DFT results

1. N vacancy decorated with 2 H atoms in the interfacial region of Al2SiO5 on GaN(0001), d = 1.5 Å into GaN, interface 1: Ga-polar GaN(0001)/Al2SiO5: HSE06 (remark: one site in one model; the defect moves or rebonds away from this site; includes a wider rearrangement of the stack; not checked against measurements) binding energy (positive if bound) relative to 2 separate atoms of interstitial H 5.1 Å into the GaN (Fermi level at mid-gap of GaN) 0.75 eV